Simulation summary

1. amorphous SrTiO3, reaction Ti-O + H2 → Ti-H + H-O of one molecule with one Ti-O bond, at one 1.84 Å bond picked for a low product, with the attacked Ti bonded to 5 O, and the leaving O to 1 Ti and 4 Sr at angles of 89°, 95°, 105° and 159° to the bond, at the transition state: r2SCAN+rVV10 (remark: a learned potential made the glass; other bonds change too; reducing the cations instead may be far more favourable; the attacked bond doesn't fully break) Bader charge on the attacked Ti atom 2.24 e, atoms-in-molecules (AIM) net charge of the leaving oxygen -1.29 e, Bader charge on the attacking H atom of the molecule -0.43 e, Bader charge on the transferred H atom 0.29 e